At the DFT-r2SCAN level, Co5Si (P63/mmc, hexagonal) shows a volume per atom of 10.6 Å³/atom.

At the DFT-r2SCAN level, AuReN2 (P-6m2, hexagonal) shows a volume per atom of 11.7 Å³/atom.

At the HSEsol level, CuP3 (I-42d, tetragonal) shows a volume per atom of 16.8 Å³/atom.

At the DFT-r2SCAN level, AlHfTaN4 (P4122) shows a volume per atom of 11.8 Å³/atom.

At the r2SCAN+rVV10 level, KAgSnTe2 (Pnma, orthorhombic) shows a volume per atom of 31.2 Å³/atom.

At the r2SCAN+rVV10 level, BaZn3O4 (P3121, trigonal) shows a volume per atom of 13.7 Å³/atom.

According to r2SCAN+rVV10, Zr15Ag2Hg2Sn (P42/m, tetragonal) has a volume per atom of 21.4 Å³/atom.

At the DFT-r2SCAN level, RbCdF3 (I4/mcm, tetragonal) shows a volume per atom of 17.1 Å³/atom.

At the DFT-r2SCAN level, La2BiO2 (P21/c, monoclinic) shows a volume per atom of 23.9 Å³/atom.

At the r2SCAN+rVV10 level, Li5Ge2 (R-3m, rhombohedral) shows a volume per atom of 14.6 Å³/atom.

According to HSE06+D3, BiRu3O9 (R-3, rhombohedral) has a volume per atom of 12.6 Å³/atom.

According to DFT-r2SCAN, Ti4Ta2C4Sb3 (P-6m2, hexagonal) has a volume per atom of 15.6 Å³/atom.